First-principles data

Crystal, Symmetry, System, Method, Remark, Result
"non-crystalline RuO2 skin on Ru(0001) carrying 3.8 OH groups per nm² (native oxide of ruthenium, modelled)", -, "reaction Ru(tmm)(CO)3 → Ru(tmm)(CO)2* + CO (Ru(tmm)(CO)3 = tricarbonyl(trimethylenemethane)ruthenium) at a full inhibitor layer of (dimethylamino)trimethylsilane (bound by SiMe3(NMe2) + H* → SiC3H9* + C2H7N; 2.5 per nm²), less one molecule per cell,, 1.57 nm² surface unit cell, gas-phase pressure of 10 Pa", transition-state theory on optB88-vdW//r2SCAN+rVV10, "not checked against measurements; from a constrained structure, not a true saddle; its electronic state is in doubt; one patch of a glass that a learned potential made; the true top may be higher; with estimated vibrations", "Arrhenius activation energy of the surface reaction starting from the adsorbed state at 250 °C 1.05 eV; decadic logarithm of the rate coefficient in s⁻¹ for reaction out of the adsorbed state at 250 °C 3.0; base-10 logarithm of the reactive sticking coefficient, 250 °C -9.1"
"AlN(0001), with NH2 on three in four of the top Al atoms and NH3 on the rest", -, "(benzene)(1,3-cyclohexadiene)ruthenium adsorbed, 1.00 nm² cell, gas at 10 Pa", transition-state theory on rev-vdW-DF2//r2SCAN+rVV10, not checked against measurements; the polar slab has an unscreened field, "log10 of the equilibrium fractional coverage by the intact molecule at 250 °C, ignoring reactions -9.0"
gas-phase dissociation Rh(MeCp)(C2H4)⁺ → Rh(MeCp) + C2H4⁺, -, -, ωB97M-V//ωB97X-D3(BJ), not checked against measurements, dissociation energy (T = 0 K) 5.54 eV
RuSi, Pm-3m, "substrate-free layer, 0.82 nm thick, parallel to the (110) plane, thickness of 4 atomic planes", r²SCAN, this method missed its lab check on elements' work functions, work function 4.93 eV
rutile TiO2, P42/mnm, "H_i–H_i center, charge +1, spin 1/2, about C1 symmetry, nucleus: Ti with 6 O at 1.87 to 2.03 Å, 2.87 Å from the atom with the most spin", r2SCAN on HSE06 geometries, "hardly checked against measurements for such a metal; this charge is never the stable one; the orbital term is left out, and may be large; in a test radical the isotropic part was over 25% off the all-electron value", ⁴⁷Ti anisotropic hyperfine coupling b (A∥ = a + 2b) -1.49 MHz
clean TiN(100) surface, -, "reaction ethanedithiol → C2H5S2* + H* (by S-H scission, on the surface's metal atoms; ethanedithiol = 1,2-ethanedithiol), 1.16 nm² surface unit cell, gas-phase pressure of 10 Pa", transition-state theory on optB88-vdW//r2SCAN+rVV10, r2SCAN+rVV10 missed its lab check on sticking probabilities; a structure isn't fully relaxed; its electronic state is in doubt; with estimated vibrations, Arrhenius activation energy of the surface reaction starting from the adsorbed state at 250 °C 0.52 eV; decadic logarithm of the rate coefficient in s⁻¹ for reaction out of the adsorbed state at 250 °C 7.4
interstitial C near the interface of SiO2 on the polar faces of 4H-SiC, -, "0.7 Å into the 4H-SiC from interface 2, the C face, (000-1), of 4H-SiC against SiO2, bonded to 1 C + 3 Si at charge +2, bonded to 1 C + 1 H + 2 Si at charge -2, Fermi level at the VBM of 4H-SiC, against graphite", HISS, one site in one model; not checked against measurements, defect formation energy in charge state +2 2.03 eV; defect formation energy in charge state +1 2.67 eV; defect formation energy in charge state 0 4.23 eV
single Ru adatom on the Mo(110) surface alloy with 25 at.% Au in the outermost layer, -, -, transition-state theory on RPBE with r2SCAN+rVV10's prefactor, not checked against measurements; the added element's arrangement is assumed, hopping rate per path in the easiest direction at 25 °C 2.2e-11 s⁻¹; hopping rate per path in the easiest direction at 100 °C 9e-07 s⁻¹; hopping rate per path in the easiest direction at 250 °C 0.17 s⁻¹; hopping rate per path in the easiest direction at 400 °C 140 s⁻¹